DFT results

Calculations on the initial uptake of tricarbonyl(2,3-dimethylbutadiene)ruthenium with no inhibitor on Si(100)-(2×1), with one NH2 and one H on each dimer, and every NH2 on the same side of the row versus methylated amorphous SiO2 (a model of SiOCH), with 2.8 Si-CH3 and 1.4 OH per nm² (p_precursor = 10 Pa) with transition-state theory on r²SCAN+rVV10 (no better than guessing on published processes) (remark: this method missed its lab check on sticking probabilities; first steps on ideal surfaces, not a film's selectivity; one patch of a glass that a learned potential made; the limits are for a further step that takes 1 s or no time; the slab may have a lower form; this approach missed its lab check on selectivity; uptake on SiOCH may be too low) yield a lower end of the range for log10 of the nitrided Si over SiOCH uptake rate ratio at 250 °C of -3.5, a lower end of the range for log10 of the nitrided Si over SiOCH uptake rate ratio at 350 °C of -2.7, an upper estimate of log10 of the uptake rate on nitrided Si relative to that on SiOCH at 250 °C of -1.9 and an upper estimate of log10 of the uptake rate on nitrided Si relative to that on SiOCH at 350 °C of 0.0.